{"formula": "WSe₂ grown at 950 °C with anion share 0.7, incorporating 30% WS₂ and 10^19.7 tantalum atoms per cm³", "xc": "VASP (PBEsol with hybrid band edges)", "remark": "in holes, at the solubility limit", "log10 of the doping limit per cubic centimeter": 20.62}
{"formula": "HfO2: polar orthorhombic HfO2 with 1 N, 1 Y and 1 H added, and 1 Hf and 1 O removed, in charge state −1, structure 26fbb9", "xc": "Our DFT code (PBEsol)", "energy change from the start [eV]": -0.76}
{"formula": "CH3|Ge2|Br at +0.45% strain with 6×10¹² holes per cm²", "xc": "r2SCAN meta-GGA", "ΔE_g (Stark) [meV]": -34}
{"formula": "orthorhombic LuFe₂SiC", "sg": "Cmcm, orthorhombic", "case": "NM calculation", "xc": "r2SCAN meta-GGA", "density [g/cm³]": 8.72, "cohesive energy E_c [eV per atom]": 5.57, "total DOS at the Fermi energy [per eV per atom]": 0.63}